Calculated properties

Within HSEsol, Ca3GaN3 (P4/mmm) (remark: without LO-TO splitting) is found to have a highest-frequency Γ mode without LO–TO splitting of 863 cm⁻¹.